Simulation summary

[r2SCAN meta-GGA] RhIn₂ (I4/mcm, #140): calculated E_g = 0.0 eV
[HSE06+D3(BJ)] HfZr₂S₃Se₃ (Cm, #8), (001) plane strained biaxially by +0.8%: calculated E_g = 1.5 eV
[PBEsol+DMFT] SrCu3O4 (P4/mmm): calculated E_g = 1.3 eV
[DFT (PBEsol)] Ba₂PbGeO₆ (P4/mmm, #123): calculated E_g = 0.0 eV
[DFT (PBEsol)] IrTi₇ (Fm-3m, #225): calculated E_g = 0.0 eV
[DD-r2SCANH] Mg₂AuAlTe₄ (I-42m, #121): calculated E_g = 2.3 eV
[DFT (PBEsol)] Co₂Zn₂CdSn (Amm2, #38): calculated E_g = 0.0 eV
[SG4] Cu9In2Ge (P4/mmm): calculated E_g = 0.0 eV
[HSE06+D3] C₆H₈N₂O₂ (P2₁/c, #14), pressure: 1.5 GPa: calculated E_g = 3.1 eV
[r2SCAN+rVV10] PbSiOSe₂ (P2₁2₁2₁, #19): calculated E_g = 1.8 eV
[GW (G0W0 from r2SCAN)] Pb₄CdS₃Se₂ (I4/mmm, #139): calculated E_g = 1.0 eV
[rev-vdW-DF2] SbPSe4 (P-1): calculated E_g = 0.7 eV
[HSE06 hybrid DFT] CoRhAs₂ (Pmn2₁, #31): calculated E_g = 0.0 eV
[DD-RSH-CAM] ScCsSe₂O₈ (P-3m1, #164), using the ScTlSe₂O₈ cell parameters: calculated E_g = 8.6 eV
[M06] calcium thiosilicate (P2₁/m, #11): calculated E_g = 4.5 eV
[DFT (PBEsol)] Mn2Al3Ga3 (C222), +1.2% biaxial strain in the (001) plane: calculated E_g = 0.0 eV